DFT results

Pd6Mg2BAs in P-1; r2SCAN; imaginary part of the dielectric constant due to interband transitions at 3 eV 11; imaginary part of the dielectric constant due to interband transitions at 5 eV 5.3
Al(OH)2Cl·2H2O in C2/c; r2SCAN+rVV10 shifted to the HSE06 gap; photon energy at which the direct absorption coefficient reaches 1 μm⁻¹ 7.37 eV; theoretical optical absorption onset relative to E_g 0.31 eV; photon energy at which the direct absorption coefficient reaches 10 μm⁻¹ 7.88 eV; direct contribution to the absorption coefficient at 589 nm 0.00 per μm; theoretical maximum power conversion efficiency of a 0.5 μm thick solar cell from direct absorption 0.0 %
Ag2SbSiTe4 in Fmm2; r2SCAN+rVV10; elastic stiffness C11 66.9 GPa; elastic stiffness C12 34.6 GPa; elastic stiffness C13 29.6 GPa; elastic stiffness C22 99.7 GPa; elastic stiffness C23 35.4 GPa; elastic stiffness C33 34.1 GPa
GaIr6Ru in P4/mmm; r2SCAN; Ir–Ir nearest-neighbor distance 2.68 Å; d_NN(Ru–Ir) 2.68 Å; d_NN(Ir–Ga) 2.71 Å
PtHfY in P4/nmm; r2SCAN; plasma energy ħω_p 3.31 eV; Fermi-surface rms average of v_F 3.20 ×10⁵ m/s; λ × ρ_0 15.4 ×10⁻¹⁶ Ω m²; plasma frequency along the direction where it is lowest 3.00 eV; largest intraband plasma frequency 3.46 eV; product of resistivity and electron mean free path along the most favourable axis 15.1 ×10⁻¹⁶ Ω m²
InVNb2 in P4/mmm; r2SCAN; bulk resistivity times mean free path along the axis where the product is largest 31.2 ×10⁻¹⁶ Ω m²
Co2Rb2O3 in Pnma; r2SCAN+U; average net Bader charge per Rb atom 0.83 e; average net Bader charge per Co atom 1.11 e; average net Bader charge per O atom -1.30 e
C24H8 in Cmc21; r2SCAN+SOC; spin-splitting energy ΔE (VB) 0.00 meV; spin-orbit-induced spin splitting in the conduction band 0.00 meV
SrNi2B2 in Cmcm; r2SCAN; compression modulus 96 GPa
MnNbB4 in Pbam; r2SCAN; formation energy -0.45 eV per atom
CrOBr in Pmmn; r2SCAN+U+rVV10; Cr atomic magnetic moment μ(Cr) 2.47 Bohr magnetons
ZrNiF6 in Fm-3m; r2SCAN+U; d_NN(Ni–F) 1.99 Å; d_NN(Zr–F) 2.01 Å